## marcasite iron disulphide (Pnnm, orthorhombic), biaxial ε$_{∥}$ = -1%, (001) plane
PBE results
E$_{strain}$: 3.136 meV/atom
average in-plane stress (σ$_{xx}$ + σ$_{yy}$)/2 (tensile > 0): -3.577 GPa

## AlGa$_{2}$Sb$_{3}$ (P3m1, trigonal), biaxial ε$_{∥}$ = -1.6%, (0001) plane
PET-OMAD-S (machine-learned potential) results
E$_{strain}$: 5.077 meV/atom
average in-plane stress (σ$_{xx}$ + σ$_{yy}$)/2 (tensile > 0): -1.819 GPa

## BiLiO$_{6}$Ti$_{2}$ (Pmm2, orthorhombic), uniaxial strain ε = +1.2% along [100]
PBE results
E$_{strain}$: 0.585 meV/atom
uniaxial stress (+ tensile, − compressive): 1.138 GPa

## GaN (gallium(III) nitride), biaxial ε$_{∥}$ = +3%, (11$\bar{2}$0) plane
PBE+D3 results
E$_{strain}$: 22.92 meV/atom
average in-plane stress (σ$_{xx}$ + σ$_{yy}$)/2 (tensile > 0): 10.09 GPa